First-principles data

Formula  Space group  Method  Bulk elastic modulus [GPa]
InGaV2O8  C2/m  DFT (PBEsol)  92